First-principles data

Pb2Sn2S3Se (R3m, No. 160), +5.4% [0001]/[1-100] shear strain
functional: PBE
harmonic mean of the directional hole effective masses: 0.309 m0
E(ε) − E(0): 6.588 meV per atom
τ_shear: 1.487 GPa

CsSi (I4_1/acd, No. 142), (100)-plane biaxial strain: +2.25%
functional: PBE
harmonic mean of the directional hole effective masses: 1.205 m0

KTaO3 (Pm-3m, No. 221)
functional: PBE
remark: doubtful
harmonic mean of the directional hole effective masses: 1.519 m0

Zr3SiO8 (P2/m, No. 10), external pressure of 10 GPa
functional: vdW-DF-C09
harmonic mean of the directional hole effective masses: 2.057 m0

MnCl2 (C2/m, No. 12), +1.5% [010]/[100] shear strain
functional: LDA
remark: doubtful
harmonic mean of the directional hole effective masses: 1.927 m0

LaYGeI2, freestanding sheet
functional: PW91+SOC
remark: doubtful: the gap is so narrow that the bands may be inverted
harmonic mean of the directional hole effective masses: 0.435 m0

Hf3SnO8 (Pmm2), -2% uniaxial strain along [100]
functional: PBE
remark: doubtful
harmonic mean of the directional hole effective masses: 1.436 m0

GePbO2 (P4mm, No. 99)
functional: rev-vdW-DF2
harmonic mean of the directional hole effective masses: 1.103 m0